Computed values

Q: What does DFT-r2SCAN give for the (131) surface plane of orthorhombic Nb2B3 [Cmcm] (B-terminated, with B and Nb beneath)?
A: The work function is 4.29 eV.

Task: estimate the DFT-r2SCAN result for the (131) surface plane of orthorhombic ScZr2Cu3Al3 [Amm2] (CuAl-terminated, with Zr beneath).
Answer: work function 4.40 eV

Task: estimate the DFT-r2SCAN result for the (010) surface plane of orthorhombic VCoNiRh [Pmmm] (VCo-terminated, with NiRh beneath).
Answer: work function 4.57 eV

Q: What does DFT-r2SCAN give for the (101) surface plane of tetragonal CaRh2Ge2 [I4/mmm] (Ca-terminated, with Rh beneath)?
A: The work function is 2.64 eV.